First-principles data

Calculations on selenium incorporated on the phosphorus sublattice in AlP<sub>3</sub>Si [#62] (site 4c at 0.11 0.25 0.09, in the growth that favours it most) with r2SCAN with HSE06 band edges yield a defect formation energy with E<sub>F</sub> halfway between the VBM and CBM of 0.54 eV.
With r2SCAN with HSE06 band edges, we obtain for nitrogen incorporated on the oxygen sublattice in Ga<sub>4</sub>O<sub>8</sub>Ti [#12] (site 4i at 0.35 0 0.54) a trap level E<sub>t</sub> − E<sub>v</sub> (+1/0) of 1.21 eV, a trap depth E<sub>c</sub> − E<sub>t</sub> (+1/0) of 3.05 eV, a trap level E<sub>t</sub> − E<sub>v</sub> (0/-1) of 1.60 eV and a trap depth E<sub>c</sub> − E<sub>t</sub> (0/-1) of 2.66 eV.
With r2SCAN, we obtain for a Ba<sub>2</sub>In<sub>4</sub>IrNi(100) slab [#38] (outermost layer half a plane of In, subsurface In and BaIr) a workfunction of 4.13 eV.
With HSE06, we obtain for a NbSe<sub>4</sub>Tl<sub>3</sub>(100) slab [#217] (outermost layer 2 Se, subsurface Tl<sub>3</sub>Nb, from the bulk band edges) an E<sub>vac</sub> − E<sub>CBM</sub> of 3.84 eV.
Calculations on an AgBa<sub>2</sub>O<sub>8</sub>P<sub>2</sub>(100) slab [#12] (outermost layer half a plane of Ag, subsurface O, from the bulk band edges) with HSE06 yield an ionization potential (IP) of 6.93 eV.
With r2SCAN, we obtain for a HfSi<sub>2</sub>Zr<sub>2</sub>(110) slab [#127] (outermost layer half a plane of Si, subsurface Zr) a workfunction of 4.00 eV.
With HSE06, we obtain for a pair made of aluminum incorporated on the yttrium sublattice and silicon incorporated on the yttrium sublattice in cubic yttrium oxide a metastable trap level E<sub>t</sub> − E<sub>v</sub> (+1/0) of 4.94 eV, a metastable trap depth E<sub>c</sub> − E<sub>t</sub> (+1/0) of 0.72 eV, a metastable trap level E<sub>t</sub> − E<sub>v</sub> (0/-1) of 4.61 eV and a metastable trap depth E<sub>c</sub> − E<sub>t</sub> (0/-1) of 1.05 eV.
With r2SCAN, we obtain for a neutral Y vacancy in YSc5N6 [C2/m] (Y-rich) an energy of formation with atoms fixed at their unrelaxed positions of 9.83 eV.